First-principles data

Calculations on a free-standing 2D crystal of zirconium molybdenum sulfide (ZrMoS4) [Pmmn] (2 layers) with DFT-LDA yield an electronic DOS in a window of about ±0.2 eV centered on the Fermi energy of 0.617 states/eV per atom. Calculations on the (100) surface of Be-Ni compound Be3Ni [I4/mmm] (4.7 Å film) with GGA-PBEsol yield an electronic DOS in a window of about ±0.2 eV centered on the Fermi energy of 0.388 states/eV per atom. With rev-vdW-DF2, we obtain for a free-standing 2D crystal of tantalum palladium sulfide (Ta2PdS6) [C2/m] (1 layer) an electronic DOS in a window of about ±0.2 eV centered on the Fermi energy of 0.158 states/eV per atom. Calculations on MnP-type CrAs with r²SCAN yield an electronic DOS in a window of about ±0.2 eV centered on the Fermi energy of 0.335 states/eV per atom, a spin polarisation in the vicinity of the Fermi level of -12.81 % and a highest spin magnetic moment among all atomic sites of 2.786 μ_B. Measurements on CrAs (Pnma) find an ordered moment of 1.67 μB (MnP type, for Cr, double-helix order). With GGA-PBEsol, we obtain for the (11-20) surface of Au2In3Sn [R3m] (9.3 Å film) (remark: doubtful) an electronic DOS in a window of about ±0.2 eV centered on the Fermi energy of 0.468 states/eV per atom. With r2SCAN+rVV10, we obtain for Pd6GeSi2 [P-62m] an electronic DOS in a window of about ±0.2 eV centered on the Fermi energy of 0.225 states/eV per atom. Calculations on the (100) surface of MgIn3 [I4/mmm] (6.9 Å film) with r²SCAN yield an electronic DOS in a window of about ±0.2 eV centered on the Fermi energy of 0.510 states/eV per atom. With optB88-vdW, we obtain for the (111) surface of L12 Pt3Zn [Pm-3m] (8.9 Å film) an electronic DOS in a window of about ±0.2 eV centered on the Fermi energy of 0.891 states/eV per atom.